Calculated properties

According to LAK on r2SCAN+rVV10 geometries, 2H-MoS2 (P63/mmc) with As on 1.56% of the S sites (5.8×10²⁰ cm⁻³) (bulk layered crystal, periodic array of neutral dopants, at the undoped r2SCAN+rVV10 lattice, no spin-orbit coupling) (remark: not checked against measurements) has a VBM position above E_F in the charged, jellium-compensated undoped cell with the same hole count of 0.323 eV.

At the rev-vdW-DF2 level, the sublimation Y2(OtBu)2(C5H5)4(s) → Y2(OtBu)2(C5H5)4(g) (hypothetical P21/c molecular crystal with 2 formula units in the primitive cell, packing taken from the Er analog) (remark: this method missed its lab check on differences between like compounds; this functional's sublimation energies depend on the pseudopotentials) shows a static sublimation energy without vibrational contributions of 172.3 kJ mol⁻¹, a ΔH_sub(298 K) of 168.2 kJ mol⁻¹, a negative of the intermolecular contribution to the lattice energy (−U_inter) of 176.0 kJ mol⁻¹ and a negative of the intramolecular strain energy in the crystal of -3.8 kJ mol⁻¹.

According to RPBE//rev-vdW-DF2, the reaction SiH3Cl* → SiH3* + Cl* on Si-terminated CoSi2(111) precovered with 9.9 Cl per nm² (1.12 nm² surface supercell) (remark: the surface itself rearranges; the layer has a lower arrangement that the search missed; the saddle has no imaginary mode on a rigid slab; the layer rearranges into a higher form than its reference, and a lower one may exist; may include a further rebuilding of the surface; DFT didn't follow the whole path; the reactant is unbound in this method, so this means little) has an activation energy from the adsorbed reactant of 5.19 eV.

At the rev-vdW-DF2 level, the reaction HCOOH* → HCOO* + H* on Ir(211) precovered with 1.6 (Cp) per nm² (1.82 nm² cell) shows an oxygen-hydrogen distance in the activated complex (bond being broken) of 1.33 Å, a transition-state imaginary-mode wavenumber with immobile slab atoms, sign dropped of 664 cm-1, a net Bader charge on the adsorbate in the activated complex of -0.25 e and a ZPE difference between transition state and initial state of -0.17 eV.

According to r2SCAN+rVV10, the reaction Si-H* + Zr(NEtMe)4 → Si-Zr(NEtMe)3* + HNEtMe (ligand exchange on a hydrogen-ended surface) on Si(100)-(2×1):H (one H per dimer atom) (1.18 nm² surface cell) has a new Zr-Si bond length in the product of 2.84 Å.

According to r2SCAN on HSE06 geometries, a complex of a Zr-for-Hf substitution and a Nb-for-Hf substitution in m-hafnia (charge 0, spin 1/2, about C1 symmetry, nucleus: O with 1 Nb at 2.00 Å and 2 Hf at 2.07 to 2.13 Å, 2.0 Å from the atom with the most spin) (remark: in a test radical the isotropic part was over 25% off the all-electron value) has a ¹⁷O hyperfine coupling (A_xx + A_yy + A_zz)/3 of 0.48 MHz and an electron–nuclear dipolar coupling constant T for ¹⁷O (A∥ = A_iso + 2T) of -3.59 MHz.

According to r2SCAN, N at an interstitial site in titanium monocarbide (TiC) (space group No. 225) (ground-state site, N displaces host C from its site, 6-fold Ti coordination, ejected C off the lattice, N supplied by NH3, H2 released) (remark: not checked against measurements; the lowest interstitial has a host atom off its site, which may take a high barrier to reach; in the undisturbed crystal it would dissolve less, bind to vacancies much more strongly and perhaps move faster) has an E_sol (no ZPE) of 2.12 eV and a zero-point-corrected energy of solution ΔE_sol of 1.70 eV.

According to r2SCAN+rVV10 on rescaled rev-vdW-DF2 geometries, H absorbed interstitially beneath the Si-terminated (10-11) surface of hexagonal MoSi2 (9.8 H/nm² adlayer (7 per cell), weakest-bound atom placed in its most stable position 2.15 to 4.3 Å beneath the surface, all others adsorbed) (remark: the same calculation in rev-vdW-DF2 missed its lab check on pure metals) has an energy with respect to surface-adsorbed H of 1.39 eV.

At the HSE06 on r2SCAN+rVV10 geometries level, layered hexagonal (held flat) Al0.67Sc0.33N with Y on 16.7% of the cation sites (clamped to the wurtzite phase's (0001) plane at -2% biaxial strain, one quasi-random Al24Sc16Y8N48 cell) (remark: not checked against measurements) shows an anion-aligned VBM shift from the wurtzite film of 1.11 eV and a bottom of the conduction band relative to that in the wurtzite film after aligning at the anion sites of -0.94 eV.

According to PBE0-D3(BJ) on r2SCAN+rVV10 geometries, the reaction Se-Se + H2 → Se-H + H-Se of one molecule with one Se-Se bond in non-crystalline GeSe2 (averaged over 2 representative bonds) (remark: barely checked against measurements; a learned potential made the glass; probably about 0.2 eV too low, to judge by coupled cluster on molecules) has a transition state energy E_TS (referenced to the free gas and pristine glass) of 1.93 eV and an activation barrier ΔE‡ referenced to the molecule's most stable precursor state at the bond of 2.00 eV.

According to HSE06, a complex of a Si-for-B substitution and a B-on-N antisite in hexagonal boron nitride (at the measured lattice, charge 0, spin 1/2, about Cs symmetry, nucleus: Si with 2 N at 1.66 Å and 1 B at 1.76 Å, part of the defect, 1.76 Å from the atom with the most spin) (remark: the isotropic part lacks core polarization) has a smallest-magnitude principal value of the ²⁹Si hyperfine tensor of 5.91 MHz, an intermediate-magnitude principal value of the ²⁹Si hyperfine tensor of 10.5 MHz and a ²⁹Si HF tensor principal value A_ii (largest in magnitude) of -49.9 MHz.

According to r2SCAN, an Al-for-C substitution in 4H-silicon carbide (C_k site, net magnetic moment 2 μB when the charge is +3 and 1 μB when it is +2) (remark: the spin is unsure; the same atoms are lower as another defect; such energies were too low in their lab check) has a vertical emission energy for radiative electron capture at charge state +3 of 1.85 eV and an E_abs for hole photoemission to the valence band from q = +3 (vertical) of 0.75 eV.

According to ωB97M-V/SMD//B3LYP-D4 with 12 explicit outer waters, the aqueous [Ti(C5H7O2)2(H2O)2]²⁺ ion (octahedral, singlet, ligand bound by 4 carbonyl O; ligand, in any protonation state: acetylacetonate) has a total intrinsic atomic orbital (IAO) charge on the outer waters of 0.47 e.

At the r2SCAN level, cubic BN (F-43m) doped with Ge on 1.56% of the B sites (1.3×10²¹ cm⁻³) (without spin-orbit coupling, periodic arrangement of neutral dopant atoms, undoped bulk r2SCAN cell dimensions) (remark: the same calculation in HSE06 missed its lab check) shows a calculated change in E_g on adding as many electrons to the undoped host in jellium of -0.011 eV, an optical effective mass of the undoped host with the same number of electrons added in a jellium background of 0.417 m0 and a bare free-carrier plasmon energy of the impurity-free host with the same number of added electrons in jellium of 2.10 eV.

At the r2SCAN+rVV10 level, a gain peak (mostly the O-H stretch of hydrogen-bonded OH bonded to three Al; the 3rd highest in wavenumber of 3 such) in the infrared difference spectrum (after less before, reacting groups only, field normal to the surface, 20 cm-1 line width) of the step O-H* + SiMe3(NMe2) → O-SiMe3* + HNMe2 on hydroxylated α-Al2O3(1-102) slab bearing 4.1 terminal and 4.1 bridged OH per square nanometer of surface (1.2 nm² supercell) (remark: such values missed their lab check in r2SCAN+rVV10; the product may have lower forms) shows a harmonic normal-mode frequency of 2812 cm-1.

At the ωB97M-V/SMD//B3LYP-D4 with 12 explicit outer waters plus a DLPNO-CCSD(T) correction found without them level, the aqueous equilibrium [Hf(OH)4(H2O)2] + C4H6O5 ⇌ [Hf(C4H3O5)(OH)(H2O)3] + 2 H2O (ligand, in any protonation state: L-malate) (remark: not checked against measurements, and ωB97M-V/SMD's mean absolute error on binding constants is 2.5 log units) shows a log K value for the reaction at 25 °C of 12.4.

According to ωB97M-V/SMD//B3LYP-D4, Si–N bond scission in aqueous Si(OH)3-N(CH3)2, a molecular model of SiCN, by H2O with the aid of H3PO4 (3 additional explicit water molecules, 1 M etchant, associative mechanism) (remark: this method missed its lab check; ωB97M-V's Si-N barriers are far below those from measured etch rates) has a Gibbs energy of activation at 25 °C taken as the largest increase from the reactants or any preceding minimum of 17.4 kJ mol⁻¹ and a common logarithm of the transition-state theory (TST) rate per bond per second in 1 molar etchant at 25 °C of 9.7.

At the rev-vdW-DF2 level, the reaction SiH4* + Br* → SiH3* + HBr* on Si/Ti-terminated C54-TiSi2(131) (axes a < b < c) (remark: not checked against measurements) shows a reaction energy at infinite separation of the adsorbed species of 1.08 eV.

At the HSE06 level, a complex of a Ge-for-Zr substitution and a Cl-for-O substitution in monoclinic zirconium dioxide (charge-state-specific ground-state geometry) (remark: it may have changed its form; not checked against measurements) shows a change in defect formation energy at -2% biaxial strain in the (001) plane for charge state -1, with the Fermi level at the VBM of 439 meV.

According to r2SCAN-D4/SMD//B3LYP-D4, the aqueous cleavage of the Si-O bond of SiF3-OSi(OH)3 (a cluster model of SiO2) by water (6 further explicit waters, in pure water, associative path) (remark: this method missed its lab check) has a Gibbs energy of activation at 25 °C taken as the largest increase from the reactants or any preceding minimum of 33.0 kJ mol⁻¹ and a common logarithm of the transition-state theory (TST) rate per bond per second in pure water at 25 °C of 7.0.

At the r2SCAN + T-matrix and Boltzmann transport level, a Co-for-Zn substitution in B4 zinc(II) oxide (neutral charge state, spin moment 3 μ_B, defect density 1×10²⁰ cm⁻³, orientationally averaged) (remark: this method missed its lab check; leaves out scattering by the defect's spin or reorientation; the change in the bonds probably reaches beyond the atoms calculated) shows a reduction in lattice thermal conductivity at room temperature of 0.85 % and an added lattice thermal resistivity Δ(1/κ_L) at room temperature of 0.18 m K/kW.

At the optB88-vdW//rev-vdW-DF2 level, the HfSi(210) surface reaction SiCl2I* → SiCl2* + I* (Si-terminated slab, cell edges b < c < a) (remark: the same calculation in rev-vdW-DF2 missed its lab check) shows an activation energy from the adsorbed reactant of 0.08 eV.

According to ωB97M-V/SMD//B3LYP-D4 with no outer waters, [Au(C3H2O4)2]⁻(aq) (square planar, singlet, ligand bound by 4 carboxyl O; ligand, in any protonation state: malonate) has a net atomic charge of gold from intrinsic atomic orbitals of 1.49 e and a mean intrinsic atomic orbital charge per malonate ligand of -1.25 e.

At the r2SCAN+rVV10//rev-vdW-DF2 level, the elementary step MoI* + H* → Mo* + HI* on Mo5Si3(110) with Si termination (remark: the same calculation in rev-vdW-DF2 missed its lab check; the path's real top is probably higher; only an estimate, as no saddle converged) shows a barrier height from the separately adsorbed reactants of 3.00 eV.